Simulation summary

clean W(110), reaction Al(iBu)3 → C12H26Al* + H* (by C-H scission; Al(iBu)3 = triisobutylaluminium), lateral cell area 1.48 nm², under 10 Pa of gas | transition-state theory on rev-vdW-DF2//r2SCAN+rVV10 (remark: this method missed its lab check on sticking probabilities; with estimated vibrations) | Arrhenius activation energy for reaction from the adsorbed state (250 °C) 0.36 eV | log10[k(250 °C)/s⁻¹] for the adsorbed precursor state reacting 10.1 | log10(k_−1/s⁻¹) for the reverse step at 250 °C -0.7 | base-10 logarithm of the reactive sticking coefficient, 250 °C 0.0
w-CoO(0001) with a bridging OH density of 5.7 × 10¹⁴ cm⁻² (Co native oxide model), reaction C5H7O2* + H2 → Hacac + H* at a full inhibitor layer of acetylacetone (enol) (bound by Hacac + OH* → C5H7O2* + H2O; 2.8 per nm²), lateral cell area 1.40 nm², under 10 Pa of gas | transition-state theory on HSE06-D3(BJ)//r2SCAN+rVV10 (remark: r2SCAN+rVV10 missed its lab check on layers' densities and losses; a higher saddle may lie on the way) | Arrhenius activation energy for reaction from the adsorbed state (250 °C) 1.27 eV | log10[k(250 °C)/s⁻¹] for the adsorbed precursor state reacting -0.5 | log10(k_−1/s⁻¹) for the reverse step at 250 °C 12.8 | base-10 logarithm of the reactive sticking coefficient, 250 °C -14.4
clean Mo(110), reaction Mo(PhEt)2 → C16H19Mo* + H* (by C-H scission; Mo(PhEt)2 = bis(ethylbenzene)molybdenum) at a full inhibitor layer of aniline (bound by aniline → C6H6N* + ½ H2; 2.6 per nm²), less one molecule per cell,, lateral cell area 1.54 nm², under 10 Pa of gas | transition-state theory on r2SCAN+rVV10 (remark: not checked against measurements; a spectator ligand has slipped on or left its metal; with estimated vibrations) | Arrhenius activation energy for reaction from the adsorbed state (250 °C) 0.04 eV | log10(ν / s⁻¹) of the reaction out of the adsorbed state at 250 °C 13.1 | log10[k(250 °C)/s⁻¹] for the adsorbed precursor state reacting 12.7 | log10(k_−1/s⁻¹) for the reverse step at 250 °C 2.9
amorphous Si3N4 with 4.3 NH2 and 4.3 NH per nm², reaction N-H* + HfCl4 → N-HfCl3* + HCl, 1.16 nm² cell, gas at 10 Pa | transition-state theory on optB88-vdW//r2SCAN+rVV10 (remark: r2SCAN+rVV10 missed its lab check on sticking probabilities; its edge-sharing tetrahedra may be unusually reactive; one patch of a glass that a learned potential made; the slab has a lower form) | Arrhenius activation energy for reaction from the adsorbed state (250 °C) 0.67 eV | log10[k(250 °C)/s⁻¹] for the adsorbed precursor state reacting 5.5 | log10(k_−1/s⁻¹) for the reverse step at 250 °C 12.4 | base-10 logarithm of the reactive sticking coefficient, 250 °C 0.0
amorphous SiO<sub>2</sub> at a coverage of 4.1 OH/nm² after conversion of one O-H* site to O-Mo(NMe₂)₃* by Mo(NMe₂)₄ with release of HNMe₂, reaction Mo(NMe2)3* + H2 → MoH(NMe2)2* + HNMe2, lateral cell area 1.45 nm², under 10 Pa of gas | transition-state theory on optB88-vdW//r2SCAN+rVV10 (remark: not checked against measurements; a structure isn't fully relaxed; one patch of a glass that a learned potential made; the adsorbed molecule has a nearly broken bond; the slab has a lower form) | Arrhenius activation energy for reaction from the adsorbed state (250 °C) 1.06 eV | log10[k(250 °C)/s⁻¹] for the adsorbed precursor state reacting 3.6
amorphous Al<sub>2</sub>O<sub>3</sub> with 7.2 OH/nm², reaction C2H5O* + H2O → EtOH + OH* at a full inhibitor layer of ethanol (bound by EtOH + OH* → C2H5O* + H2O; 5.4 per nm²), lateral cell area 1.11 nm², under 10 Pa of gas | transition-state theory on r2SCAN+rVV10 (remark: this method missed its lab check on layers' densities and losses; one patch of a glass that a learned potential made; the reference surface relaxed to a lower form; the slab has a lower form) | Arrhenius activation energy for reaction from the adsorbed state (250 °C) 0.73 eV | log10(ν / s⁻¹) of the reaction out of the adsorbed state at 250 °C 12.4 | log10[k(250 °C)/s⁻¹] for the adsorbed precursor state reacting 5.3 | log10(k_−1/s⁻¹) for the reverse step at 250 °C 12.4 | base-10 logarithm of the reactive sticking coefficient, 250 °C -3.5
amorphous HfO2 with 6.7 OH per nm², reaction O-H* + HfCp(NMe2)3 → O-Hf(C5H5)(NMe2)2* + HNMe2 (HfCp(NMe2)3 = (cyclopentadienyl)tris(dimethylamido)hafnium) at a full inhibitor layer of acetylacetone (enol) (bound by Hacac + OH* → C5H7O2* + H2O; 3.3 per nm²), less one molecule per cell,, 1.19 nm² cell, gas at 10 Pa | transition-state theory on HSE06-D3(BJ)//r2SCAN+rVV10 (remark: not checked against measurements; a surface atom is drawn up, over an unknown barrier; an unconfirmed saddle; one patch of a glass that a learned potential made; with estimated vibrations) | Arrhenius activation energy for reaction from the adsorbed state (250 °C) 1.54 eV | log10[k(250 °C)/s⁻¹] for the adsorbed precursor state reacting -4.3 | log10(k_−1/s⁻¹) for the reverse step at 250 °C 11.1 | base-10 logarithm of the reactive sticking coefficient, 250 °C -16.8
clean Ru(0001), reaction SiH(NMe2)3 → Si(NMe2)3* + H* (SiH(NMe2)3 = tris(dimethylamino)silane) at a full inhibitor layer of (dimethylamino)trimethylsilane (bound by SiMe3(NMe2) → SiC5H14N* + ½ H2; 1.9 per nm²), lateral cell area 1.57 nm², under 10 Pa of gas | transition-state theory on r2SCAN+rVV10 (remark: not checked against measurements; from a constrained structure, not a true saddle; the inhibitors move aside, over an unknown barrier; the top may be a constrained point on the way into the layer; with estimated vibrations) | Arrhenius activation energy for reaction from the adsorbed state (250 °C) 0.83 eV | log10(ν / s⁻¹) of the reaction out of the adsorbed state at 250 °C 12.1 | log10[k(250 °C)/s⁻¹] for the adsorbed precursor state reacting 4.0 | log10(k_−1/s⁻¹) for the reverse step at 250 °C -2.5 | base-10 logarithm of the reactive sticking coefficient, 250 °C -9.8